Calculated properties

When gaseous BiPh2 (name: diphenylbismuth) is calculated with G0W0@ωB97X-D3(BJ)//ωB97X-D3(BJ) (remark: not checked against measurements), the binding energy of occupied level 13 counted down from the HOMO, degenerate levels counted once is 14.8 eV, the binding energy of occupied level 14 counted down from the HOMO, degenerate levels counted once is 15.2 eV, the binding energy of occupied level 15 counted down from the HOMO, degenerate levels counted once is 16.6 eV, the binding energy of occupied level 16 counted down from the HOMO, degenerate levels counted once is 16.9 eV, the binding energy of occupied level 17 counted down from the HOMO, degenerate levels counted once is 17.8 eV and the binding energy of occupied level 18 counted down from the HOMO, degenerate levels counted once is 18.1 eV.
We ran PBEsol on the band of the Si-O stretch of OH bonded to Si (mixed with the bend of OH bonded to Si; motion of the slab's own bonds; 5 modes per cell) at the reacting site before the step O-SiMe3* + AlMe3 → O-AlMe2* + SiMe4 (earlier: SiMe3(NMe2) binds at O-H and loses NMe2 as HNMe2) on SiO2(101) (α-cristobalite, 4.9 single silanols/nm²) (1.6 nm² cell) (remark: not checked against measurements; rough, from few k-points) and found that its in-plane IR intensity per cell (x + y) is 490 km/mol.
When an unsupported 5-cation-layer ZrO2 (111) slab cleaved from the centrosymmetric orthorhombic Pbcn phase (indexed on a 5.0 × 5.6 × 5.2 Å cell, with 2 H2O taken up on each face per 48 Å² cell) is calculated with PBEsol on r2SCAN+rVV10 geometries (remark: the same calculation in r2SCAN+rVV10 missed its lab check; the Pbcn crystal isn't quite a minimum; the bare film is only metastable; it may have no barrier to the lower form; only metastable), the E_ads per H2O on the clean slab (negative if exothermic) is -1.631 eV.
When the 81 O atoms in amorphous indium zinc oxide with an atomic In:Zn ratio of 1:3 (defect-free, quenched sample 5) is calculated with r2SCAN (remark: not checked against measurements; a learned potential made the glass), the standard deviation of per-atom O 1s binding-energy shifts in the initial-state approximation is 0.25 eV, the lowest O 1s core-electron binding energy (CEBE) shift from the site average in the initial-state picture is -0.52 eV and the maximum initial-state O 1s binding-energy shift relative to the mean over these atoms is 0.92 eV.
When Zn incorporated on the Al sublattice (ZnAl) in wurtzite aluminum nitride (space group No. 186) (charge +1, spin 1, about Cs symmetry, nucleus: Al with 4 N at 1.87 to 1.91 Å, 1.91 Å from the atom with the most spin, mean of 3 alike) is calculated with DD-PBE0 on HSE06 geometries, the ²⁷Al quadrupolar coupling constant is 4.76 MHz and the atomic spin population (Voronoi partitioning) is -0.002 electrons.
We ran r2SCAN on vacancy-mediated Mg diffusion in Ti3SiC2 (titanium silicon carbide) (space group No. 194) (on Si's site, paired with a vacancy of Si) and found that its m_Mg, lowest-energy state is 0 Bohr magnetons, its relaxation volume in the lowest-energy state is 7.1 Å³, its minimum Mg-Ti distance in the ground state is 2.77 angstrom and its minimum Mg-Si distance in the ground state is 2.93 angstrom.
When Mn incorporated on the B sublattice (MnB) in BN (boron nitride) (space group No. 216) (charge +2, spin 1, about Td symmetry, nucleus: Mn with 4 N at 1.73 Å, part of the defect and with the most spin) is calculated with PBEsol on HSE06 geometries (remark: transition-metal guests' couplings missed their lab check; the orbital term is left out, and may be large), the ⁵⁵Mn isotropic hyperfine coupling constant is -69.8 MHz and the dipolar part T of the ⁵⁵Mn hyperfine interaction (A∥ = a_iso + 2T) is 0.00 MHz.
When a S–Be defect pair (SP–BeIn) in zinc-blende indium phosphide (in its lowest form at each charge) is calculated with r2SCAN, the P_min (q = 0), lowest principal value of the elastic dipole tensor P_ij (P > 0 for expansion) is -10.4 eV, the intermediate eigenvalue of the elastic dipole tensor in charge state 0 (positive for lattice expansion) is -10.4 eV and the largest principal value of the elastic dipole tensor in charge state 0 (positive for lattice expansion) is -9.5 eV.
We ran r2SCAN on Pt incorporated on the Ge sublattice (PtGe) in rutile germanium dioxide (in its lowest form at each charge) (remark: the supercell may bias an open shell's anisotropy; not checked against measurements) and found that its lowest eigenvalue of the elastic dipole tensor in charge state +1, with the Fermi level at the VBM (positive for lattice expansion) is 5.4 eV, its P_2 (principal elastic dipole components ordered P_1 ≤ P_2 ≤ P_3, positive = expansive), q = +1, E_F = E_VBM is 7.0 eV and its maximum eigenvalue of the elastic dipole tensor P_ij for q = +1 and E_F = E_VBM (positive = expansive) is 13.7 eV.
We ran PBEsol on rescaled r2SCAN geometries on a free-standing 1.09 nm thick (112) film of NbP (space group I41md) (10 atomic layers, unlike faces with the top one Nb-terminated, with 3.4 Cl atoms/nm² adsorbed in an ordered layer on the top face, 300 K, current along [1-10]) (remark: not checked against measurements; functionals differ widely on its moments) and found that its ballistic conductance normalised to width is 2.98 G₀/nm, its G_ballistic/A is 0.213 ×10¹⁵ S/m², its ballistic conductance per area normalized to the bulk value is 2.96, its σ/σ_bulk (same constant τ) is 1.14 and its ballistic conductance relative to the clean film along the same crystal direction is 0.808.
When a vacancy–N defect pair (VY–NO) in cubic yttrium oxide (charge +4, C1 symmetry, local vibrational mode: the highest of 6, mainly a stretch of O-N) is calculated with HSE06 at r2SCAN's lattice (remark: its lab check passed, but had no case like this), the vibrational frequency in the harmonic approximation is 1535 cm⁻¹.
We ran harmonic transition-state theory on rev-vdW-DF2 on the reaction ZrCp2Cl2* + AlH2* → ZrCp2Cl* + AlH2Cl* on Al-terminated D023-ZrAl3(110) (remark: this method missed its lab check on barriers; the path may rise further; only an estimate, as no saddle converged) and found that its log₁₀(k_1/s⁻¹), forward step, per site with θ = 1 for each adsorbed reactant, T = 200 °C is 10.1, its log₁₀(k_1/s⁻¹), forward step, per site with θ = 1 for each adsorbed reactant, T = 300 °C is 10.5, its log₁₀(k_1/s⁻¹), forward step, per site with θ = 1 for each adsorbed reactant, T = 400 °C is 10.7 and its 300 °C reverse rate constant per site at unit coverages, log10(k/s⁻¹) is 5.0.
When the gas-phase protolysis Ta(NH2)3Br2 + NH3 → Ta(NH2)4Br + HBr is calculated with CCSD(T)//ωB97X-D3(BJ) (remark: the same calculation in ωB97M-V missed its lab check on transition metals' reaction enthalpies), the H(products) − H(reactants) at 298 K is 64.2 kJ/mol.
When an O atom (bonded to C; O-C 1.13 Å) of intact adsorbed Mo(CO)6 on beta-Si3N4 (0001) (clean surface) (coverage 0.67 per nm²) is calculated with HSE06 ΔSCF on r2SCAN+rVV10 geometries (remark: not checked against measurements; the surface is metastable, as it has a lower form; at best metastable, as a reacted form is lower; less sure, as electrons probably drifted into a level that the hole pulls down), the ΔE_B(O 1s) vs. O bonded to C in gas-phase molybdenum hexacarbonyl is 0.15 eV.
When N incorporated on the O sublattice (NO) in trigonal yttrium oxyfluoride (in the growth that favours it most, with chemical potentials relative to the elements of -1.03 eV for N and -4.68 eV for O) is calculated with r2SCAN with HSE06 band edges (remark: an unsure finite-size correction; not checked against measurements), the defect formation energy at the valence band maximum (q = +5) is -5.19 eV and the defect formation energy at the valence band maximum (q = +4) is -5.02 eV.
When the reaction Ru(acac)2(CO)2* → Ru(acac)(CO)2* + acac* on Al-terminated RuAl(100) precovered with 14.9 Al per nm² (1.61 nm² cell, acac: acetylacetonate) is calculated with optB88-vdW//rev-vdW-DF2 (remark: the same calculation in rev-vdW-DF2 missed its lab check on clean surfaces' barriers; the program warned about an electronic state; an adsorbed state may be short-lived; the layer is metastable; DFT didn't follow the whole path), the energy barrier for the surface reaction from the adsorbed initial state is 0.41 eV.